Al4Sc2Be2O11 (C2/c); r2SCAN; ΔE_f: -3.2 eV atom⁻¹
Sc27GeN24 (P4/mmm); r2SCAN; ΔE_f: -2.0 eV atom⁻¹